DFT results

compound	symmetry	case	functional	result	experiment
pyrophanite (MnTiO3)	R-3	-4.5% biaxial strain in the (0001) plane	DFT-PBEsol	lattice constant a 4.850 Å; lattice constant c 14.69 Å; density 5.023 g/cm³; mean distance to the nearest neighbour 1.894 Å; shortest distance from Ti to its first shell of neighbours 1.864 Å; longest distance from Ti to its first shell of neighbours 2.060 Å	unstrained MnTiO3 (E2_2 (ilmenite type), R-3): a = 5.14, c = 14.36 Å; unstrained MnTiO3 (pyrophanite, R-3): density 4.54 g/cm³ (specific gravity of mineral)
Zn2GeSiN4	Pc	-	DFT-PBEsol	lattice constant a 5.109 Å; lattice constant b 6.330 Å; lattice constant c 5.338 Å; density 5.531 g/cm³; mean distance to the nearest neighbour 1.845 Å; β of the conventional cell 90.02 °	-